Simulation summary

Within optB88-vdW//r²SCAN+rVV10, the reaction [C6H5N]H* + Ru(acac)3 → [C6H5N]Ru(acac)2* + Hacac (Ru(acac)3 = tris(acetylacetonato)ruthenium) at a full inhibitor layer of aniline (bound by aniline → C6H6N* + ½ H2; 1.9 per nm²) on bare Ru(0001) surface (1.57 nm² cell) (remark: not checked against measurements) is found to have a reaction energy from the separated reactants to the adsorbed products of -0.90 eV and a reaction energy from the separated reactants to the separated products of -0.77 eV.
Within transition-state theory on r²SCAN+rVV10, the reaction C4H7O2* + H2 → nPrCOOH + H* at a full inhibitor layer of butanoic acid (bound by nPrCOOH + OH* → C4H7O2* + H2O; 0.7 per nm²) on methylated amorphous SiO2 as a model for SiOCH, with 2.8 Si–CH3 nm⁻² and 1.4 OH nm⁻² (1.45 nm² cell, gas at 10 Pa) (remark: this method missed its lab check on layers' densities and losses; one patch of a glass that a learned potential made; the slab may have a lower form) is found to have an Arrhenius activation energy of the reaction from the adsorbed state at 250 °C of 1.51 eV, a log10 of the frequency factor for reaction of the adsorbed molecule in s⁻¹ at 250 °C of 9.5, a log10(k/s⁻¹) from the adsorbed state at 250 °C of -5.1, a log10 of the back-reaction rate constant in s⁻¹ at 250 °C of 5.2, a −k_B d ln k_des/d(1/T) of the gaseous product at 250 °C of 0.49 eV and a log10 of the frequency factor for desorption of the gaseous product in s⁻¹ at 250 °C of 16.7.
Within transition-state theory on HSE06-D3(BJ)//r²SCAN+rVV10, HfCl4 adsorbed on a full inhibitor layer of 1,2,4-triazole (bound by triazole + OH* → C2H2N3* + H2O; 4.2 per nm²) on amorphous HfO2 with 6.7 OH/nm² (1.19 nm² cell) (remark: not checked against measurements; one patch of a glass that a learned potential made; with estimated vibrations) is found to have an activation energy for molecular desorption from the Arrhenius equation at 250 °C of 1.51 eV, a log10 of the rate constant for non-dissociative desorption in s⁻¹ at 150 °C of 0.2, a log10 of the rate constant for non-dissociative desorption in s⁻¹ at 250 °C of 3.7 and a log10 of the rate constant for non-dissociative desorption in s⁻¹ at 350 °C of 6.0.
Within transition-state theory on rev-vdW-DF2//r²SCAN+rVV10, the reaction Hf(MeCp)2Me2 → C14H19Hf* + H* (by C-H scission; Hf(MeCp)2Me2 = dimethylbis(methylcyclopentadienyl)hafnium) at a full inhibitor layer of butanethiol (bound by BuSH → C4H9S* + ½ H2; 6.1 per nm²), less one molecule per cell, on bare W(110) surface (1.48 nm² cell, gas at 10 Pa) (remark: not checked against measurements; the reference layer relaxed to a lower form; with estimated vibrations) is found to have an Arrhenius activation energy of the reaction from the adsorbed state at 250 °C of 2.18 eV, a log10(k/s⁻¹) from the adsorbed state at 250 °C of -9.6 and a log10 of the reaction probability at 250 °C of -23.5.
Within r²SCAN+rVV10, the reaction [C5H7O2]* + Ru(cymene)(chd) → [C5H7O2]Ru(cymene)* + chd (Ru(cymene)(chd) = (1,3-cyclohexadiene)(p-cymene)ruthenium) at a full inhibitor layer of acetylacetone (enol) (bound by Hacac → C5H7O2* + ½ H2; 3.4 per nm²), less one molecule per cell, on TiN(100) (clean surface) (1.78 nm² cell) (remark: not checked against measurements; a higher saddle may lie on the way; from a constrained structure, not a true saddle) is found to have a transition-state level, with the zero of energy at the separated reactants of 2.20 eV.
The reaction Ru(PhEt)(Et-chd) → Ru(Et-chd)* + PhEt* (Ru(PhEt)(Et-chd) = (1-ethyl-1,4-cyclohexadiene)(ethylbenzene)ruthenium) at a full inhibitor layer of 3-hexyne (bound by hexyne → C6H9* + ½ H2; 2.7 per nm²), less one molecule per cell, on bare Cu(111) surface (1.48 nm² cell) was studied in r²SCAN+rVV10 (remark: not checked against measurements; the inhibitors move aside, over an unknown barrier), where its reaction energy from the separated reactants to the adsorbed products equals -0.38 eV.